cubic sodium barium gallium hydride (NaBaGaH₆) in F4̄3m by HSE06 hybrid DFT -> computed band-gap energy 2.18 eV